Simulation summary

formula & symmetry & case & method & remark & result \\
\hline
Si$_{0.5}$Ge$_{0.5}$(100)-2×1 with 1 ML of H (one on every dimer atom) & - & Br atom (bonded to Si of the surface) of reacted Br2 (split into Br (on Ge) and Br (on Si)), surface coverage 0.82 nm⁻² & r²SCAN on r²SCAN+rVV10 geometries & one random arrangement of the alloy; other products may be lower & net Bader charge of the bromine atom in the ground state -0.67 e; atoms-in-molecules (AIM) charge on Br with the core vacancy present and its charge counted 0.04 e; adsorbate Bader electron gain in the core-hole state (overstates charge transfer) 0.26 \\
adsorbate-free Ru (0001) facet & - & Br atom (in BrSi; bonded to Si) of reacted SiBr4 (split into BrSi (on Ru) and 3 × Br (on Ru)), surface coverage 0.99 nm⁻² & r²SCAN on r²SCAN+rVV10 geometries & other products may be lower & net Bader charge of the bromine atom in the ground state -0.67 e; atoms-in-molecules (AIM) charge on Br with the core vacancy present and its charge counted -0.05 e; adsorbate Bader electron gain in the core-hole state (overstates charge transfer) 0.96 \\
adsorbate-free Cu (111) facet & - & Br atom (in Br2Ge; bonded to Ge, and to 3 Cu of the surface; one of 2 alike) of reacted GeBr4 (split into Br2Ge (on Cu) and 2 × Br (on Cu)), surface coverage 1.14 nm⁻² & r²SCAN on r²SCAN+rVV10 geometries & other products may be lower & net Bader charge of the bromine atom in the ground state -0.44 e; atoms-in-molecules (AIM) charge on Br with the core vacancy present and its charge counted 0.01 e; adsorbate Bader electron gain in the core-hole state (overstates charge transfer) 0.72 \\
ZnO & P6$_3$mc, No. 186 & Br_O at the (0001) I2 stacking fault, charge state +1 & r²SCAN & - & Q$_{Bader}$(Br), site nearest the fault plane -0.55 e; nearest-neighbour distance of Br at the site closest to the fault plane 2.456 Å; Bader charge on Br in the bulk-like region far from the fault -0.56 e; d$_{NN}$(Br) far from the fault 2.459 Å \\
hydroxylated monoclinic HfO2(-111), with 2.3 terminal OH and 2.3 bridging OH per nm² & - & Br atom (bonded to H, and to Hf of the surface; donating an H bond to O) of intact adsorbed HBr, coverage 0.76 per nm² & r²SCAN on r²SCAN+rVV10 geometries & at best metastable, as a reacted form is lower & net Bader charge of the bromine atom in the ground state -0.35 e; atoms-in-molecules (AIM) charge on Br with the core vacancy present and its charge counted 0.26 e; adsorbate Bader electron gain in the core-hole state (overstates charge transfer) 0.21 \\
CuAl2 & I4/mcm & Br migration by the interstitial mechanism, at the highest saddle for diffusion along [001], Br next to 5 Al, host Al displaced off the lattice sites & r²SCAN & - & q$_{Bader}$(Br) -1.16 e; Bader atomic volume of bromine 22.2 Å^3 \\
adsorbate-free W (110) facet & - & Br atom (bonded to Hf, and to 2 W of the surface; one of 2 alike) of intact adsorbed HfBr4, surface coverage 0.88 nm⁻² & r²SCAN on r²SCAN+rVV10 geometries & at best metastable, as a reacted form is lower & net Bader charge of the bromine atom in the ground state -0.60 e; atoms-in-molecules (AIM) charge on Br with the core vacancy present and its charge counted -0.07 e; adsorbate Bader electron gain in the core-hole state (overstates charge transfer) 0.62 \\
bare GaN(10-10) & - & Br atom (bonded to Ga of the surface) of reacted HBr (split into Br (on Ga) and H (on N)), coverage 1.01 per nm² & r²SCAN on r²SCAN+rVV10 geometries & other products may be lower & net Bader charge of the bromine atom in the ground state -0.57 e; atoms-in-molecules (AIM) charge on Br with the core vacancy present and its charge counted 0.14 e; adsorbate Bader electron gain in the core-hole state (overstates charge transfer) 0.29 \\
hydroxylated monoclinic ZrO2(-111), with 4.5 bridging OH per nm² & - & Br atom (bonded to Zr of the surface; accepting 2 H bonds from O) of reacted HBr (split into Br (on Zr) and H (on O)), coverage 0.75 per nm² & r²SCAN on r²SCAN+rVV10 geometries & other products may be lower & net Bader charge of the bromine atom in the ground state -0.72 e; atoms-in-molecules (AIM) charge on Br with the core vacancy present and its charge counted 0.04 e; adsorbate Bader electron gain in the core-hole state (overstates charge transfer) 0.24 \\
α-cristobalite SiO2(101) with 4.9 single silanols per nm² & - & Br atom (in Br3Hf; bonded to Hf; accepting an H bond from O; one of 3 alike) of the adsorbed product of the step O-H* + HfBr4 → O-HfBr3* + HBr, coverage 0.61 per nm² & r²SCAN on r²SCAN+rVV10 geometries & the product may have lower forms & net Bader charge of the bromine atom in the ground state -0.59 e; atoms-in-molecules (AIM) charge on Br with the core vacancy present and its charge counted 0.11 e; adsorbate Bader electron gain in the core-hole state (overstates charge transfer) 0.15; difference between the highest and lowest initial-state Br 3d5/2 shifts of like atoms 0.43 eV \\
bare CoSi2(111), ending in a Si-Co-Si trilayer & - & Br atom (bonded to Si and Co of the surface) of reacted HBr (split into Br (on Co and Si) and H (on Co)), coverage 0.91 per nm² & r²SCAN on r²SCAN+rVV10 geometries & other products may be lower & net Bader charge of the bromine atom in the ground state -0.53 e; atoms-in-molecules (AIM) charge on Br with the core vacancy present and its charge counted -0.02 e; adsorbate Bader electron gain in the core-hole state (overstates charge transfer) 0.49 \\
β-Si$_3$N$_4$(0001) slab terminated by 6.0 NH$_2$ and 6.0 NH per square nanometer of surface & - & Br atom (in Br3Hf; bonded to Hf; accepting an H bond from N; one of 3 alike) of the adsorbed product of the step N-H* + HfBr4 → N-HfBr3* + HBr, surface coverage 0.67 nm⁻² & r²SCAN on r²SCAN+rVV10 geometries & the product may have lower forms & net Bader charge of the bromine atom in the ground state -0.66 e; atoms-in-molecules (AIM) charge on Br with the core vacancy present and its charge counted 0.07 e; adsorbate Bader electron gain in the core-hole state (overstates charge transfer) 0.22; difference between the highest and lowest initial-state Br 3d5/2 shifts of like atoms 0.62 eV \\
adsorbate-free Ir (111) facet & - & Br atom (bonded to 3 Ir of the surface) of reacted HBr (split into Br (on Ir) and H (on Ir)), surface coverage 0.98 nm⁻² & r²SCAN on r²SCAN+rVV10 geometries & other products may be lower & net Bader charge of the bromine atom in the ground state -0.20 e; atoms-in-molecules (AIM) charge on Br with the core vacancy present and its charge counted 0.10 e; adsorbate Bader electron gain in the core-hole state (overstates charge transfer) 0.70 \\
hydroxylated α-Al2O3(0001), with 15.3 bridging OH per nm² & - & Br atom (bonded to Al; accepting an H bond from O; one of 3 alike) of intact adsorbed AlBr3, coverage 0.73 per nm² & r²SCAN on r²SCAN+rVV10 geometries & - & net Bader charge of the bromine atom in the ground state -0.78 e; atoms-in-molecules (AIM) charge on Br with the core vacancy present and its charge counted 0.02 e; adsorbate Bader electron gain in the core-hole state (overstates charge transfer) 0.14; difference between the highest and lowest initial-state Br 3d5/2 shifts of like atoms 0.17 eV \\
bixbyite In2O3 & Ia-3 & Br on O's site, charge +3, atom: Br with 1 O at 1.82 Å and 3 In at 2.57 to 2.85 Å, part of the defect & r²SCAN & - & net Bader charge on Br in the ground state 0.17 e \\
adsorbate-free Rh (111) facet & - & Br atom (bonded to 3 Rh of the surface; one of 3 alike) of reacted SiBr4 (split into BrSi (on Rh) and 3 × Br (on Rh)), surface coverage 1.01 nm⁻² & r²SCAN on r²SCAN+rVV10 geometries & other products may be lower & net Bader charge of the bromine atom in the ground state -0.27 e; atoms-in-molecules (AIM) charge on Br with the core vacancy present and its charge counted 0.07 e; adsorbate Bader electron gain in the core-hole state (overstates charge transfer) 0.73; difference between the highest and lowest initial-state Br 3d5/2 shifts of like atoms 0.11 eV \\